DFT results

With r²SCAN with HSE06 band edges, we obtain for promethium at the lanthanum position in La2SiO5 (space group C2/c, #15) (Wyck. 8f, x/a = 0.15, y/b = 0.12, z/c = 0.83) a non-4f unpaired-electron count for net charge +3 of 1, a non-4f unpaired-electron count for net charge +2 of 0.00, a non-4f unpaired-electron count for net charge +1 of 1 and a non-4f unpaired-electron count for net charge 0 of 0.00.
With r²SCAN with HSE06 band edges, we obtain for a vacancy on the praseodymium sublattice in cuspidine-type Pr4Ga2O9 (on the 4e position, fractional coordinates 0.17, 0.62, 0.57) (remark: further charges may be stable) a non-4f unpaired-electron count for net charge +2 of 1, a non-4f unpaired-electron count for net charge +1 of 0.00, a non-4f unpaired-electron count for net charge 0 of 1, a non-4f unpaired-electron count for net charge -1 of 0.00 and a non-4f unpaired-electron count for net charge -3 of 0.00.